tetragonal NbV2Mo3 intermetallic (space group P4/mmm, #123) by r²SCAN => reflectivity at 450 nm 57 %, reflectivity at 550 nm 61 %, reflectivity at 633 nm 60 %, reflectivity at 650 nm 60 %
orthorhombic Ca6PdAg5 intermetallic (space group Cmmm, #65) by r²SCAN => reflectivity at 450 nm 49 %, reflectivity at 550 nm 71 %, reflectivity at 633 nm 75 %, reflectivity at 650 nm 75 %